Calculated properties

[DFT-PBEsol] GaAl₃N₃As (Amm2), lattice fixed to that of GaAl₃N₃P: calculated band gap = 0.00 eV
[DFT (r2SCAN)] BaScAs (P4/nmm): cell volume per atom = 33.9 Å^3/atom